{"compound": "Cs2S2O5", "space_group": "P1", "method": "DFT-PBEsol", "remark": "doubtful", "hole mass (harmonic mean over directions) [m_e]": 7.922}
{"compound": "BiSn6Au3Sb2", "space_group": "C2/m", "method": "r2SCAN+SOC", "remark": "doubtful: it includes the strain energy of another functional's geometry", "formation energy [eV per atom]": -0.02}
{"compound": "AgMgSe2O6", "space_group": "C2/m", "system": "[100] axis strained uniaxially by +1.2%", "method": "HSE12", "calculated band gap [eV]": 0.00}
{"compound": "Sn2PbSiO8", "space_group": "Cmmm", "method": "DFT (LDA)", "remark": "doubtful: it includes the strain energy of another functional's geometry", "formation energy [eV per atom]": -2.00}
{"compound": "AlGa4ScN6", "space_group": "P3m1", "method": "DFT-PBEsol", "remark": "without LO-TO splitting", "highest zone-center phonon [cm⁻¹]": 756}
{"compound": "CrHf4", "space_group": "I4/m", "system": "constrained to the Hf4W lattice", "method": "DFT-PBEsol", "remark": "without LO-TO splitting", "highest zone-center phonon [cm⁻¹]": 214}
{"compound": "CuMn4Zr", "space_group": "F-43m", "method": "DFT (r2SCAN)", "formation energy [eV per atom]": 0.35}
{"compound": "Ca4P2ClI", "space_group": "R-3m", "method": "DFT (r2SCAN)", "calculated band gap [eV]": 1.92}
{"compound": "NbAlSr2O6", "space_group": "Fm-3m", "system": "biaxially strained by +1% in the (111) plane", "method": "LC-ωPBE", "calculated band gap [eV]": 10.01}
{"compound": "Ga2CuLaIn", "space_group": "I-4m2", "method": "DFT-PBEsol", "elastic constant C33 [GPa]": 142.7, "elastic constant C44 [GPa]": 57.68, "Drude plasma energy (mean over directions) [eV]": 4.245, "Drude plasma energy (in the basal plane) [eV]": 4.397, "Drude plasma energy (along c) [eV]": 3.924, "resistivity times mean free path, ρλ (mean over directions) [10⁻¹⁶ Ω m²]": 19.85}
{"compound": "Ir2Mo", "space_group": "Cmcm", "method": "hybrid DFT (HSE06)", "density of states within about 0.2 eV of the Fermi level [states/eV per atom]": 0.430}
{"compound": "ZnIrY", "space_group": "Cmcm", "method": "HISS", "density of states within about 0.2 eV of the Fermi level [states/eV per atom]": 0.383}
{"compound": "Mg4STe3", "space_group": "R3m", "method": "r2SCAN+SOC", "calculated band gap [eV]": 2.16}
{"compound": "Sb4S5", "space_group": "P2_1", "system": "at a pressure of 2 GPa", "method": "HSE06+D3(BJ)", "calculated smallest direct gap [eV]": 1.858}
{"compound": "Y2PdPtAu2Ag2", "space_group": "C222", "method": "hybrid DFT (HSE06)", "volume [Å³ per atom]": 18.8}
{"compound": "RuLaCa2O6", "space_group": "P-1", "method": "B3PW91", "remark": "not the ground state", "calculated band gap [eV]": 2.41}
{"compound": "CdGa2SiAs4", "space_group": "I-42m", "method": "DFT (r2SCAN)", "remark": "without LO-TO splitting", "highest zone-center phonon [cm⁻¹]": 390}
{"compound": "MgGeAsP", "space_group": "I212121", "method": "DD-RSH-CAM", "calculated smallest direct gap [eV]": 1.987}
{"compound": "SnCdLi2Te3Se", "space_group": "Cm", "method": "DFT-PBEsol", "remark": "doubtful", "static dielectric constant": 10.8}
{"compound": "Hg4SSe2Te", "space_group": "Pmm2", "method": "Stillinger-Weber (force field)", "volume [Å³ per atom]": 28.6}
{"compound": "BiAgCa", "space_group": "P6_3mc", "method": "hybrid DFT (HSE06)", "calculated smallest direct gap [eV]": 0.209}
{"compound": "HgMg3S4", "space_group": "P-43m", "method": "EV93", "electron effective mass [electron masses]": 0.27}
{"compound": "Pd5Ge", "space_group": "C2/m", "method": "HSE03", "volume [Å³ per atom]": 14.9}
{"compound": "Al3CuHf3Si2", "space_group": "P-62m", "method": "DFT (r2SCAN)", "density [g/cm³]": 8.437, "mean distance to the nearest neighbour [Å]": 2.562, "lattice constant a [Å]": 6.687, "lattice constant c [Å]": 3.741, "mean distance from the Cu site to its 9 nearest neighbours [Å]": 2.547}
{"compound": "Zn5In2S8", "space_group": "I-4m2", "method": "r2SCAN+D3(BJ)-ATM", "hole mass (harmonic mean over directions) [m_e]": 0.581}
{"compound": "ZnMgCd2S2Se2", "space_group": "Pm", "method": "DFT-PBEsol", "volume [Å³ per atom]": 24.4}
{"compound": "Mg2BaSeS2", "space_group": "Immm", "system": "uniaxially strained by +3% along [001], zero transverse strain", "method": "HISS", "calculated smallest direct gap [eV]": 3.090}
{"compound": "TlSeS", "space_group": "P2_1/c", "method": "PET-MAD-S 1.6 (machine-learned potential)", "shear modulus (Hill average) [GPa]": 8.73, "Young's modulus (Hill average) [GPa]": 23.51, "Poisson's ratio (Hill average)": 0.347, "longitudinal speed of sound in a polycrystal [km/s]": 2.502, "transverse speed of sound in a polycrystal [km/s]": 1.211, "elastic Debye temperature [K]": 131.4}
{"compound": "In4CdMgO8", "space_group": "F-43m", "method": "PBEsol+D3(BJ)", "energy of mixing from CdIn2O4 and MgIn2O4 in the Fd-3m structure [meV/atom]": 9.454}
{"compound": "NbAlMg2O6", "space_group": "Fm-3m", "method": "hybrid DFT (HSE06)", "calculated band gap [eV]": 3.16}
{"compound": "InLiSe2", "space_group": "R-3m", "measured": "InLiSe2 (Pna21): band gap = 2.86 eV", "method": "hybrid DFT (HSE06)", "calculated smallest direct gap [eV]": 1.929}
{"compound": "CeBr2I", "space_group": "Cmcm", "system": "constrained to the AcBr2I lattice", "method": "DFT-PBEsol", "density of states within about 0.2 eV of the Fermi level [states/eV per atom]": 2.094, "spin polarisation near the Fermi level [%]": 100, "largest spin moment on one atom [μB]": 1.008}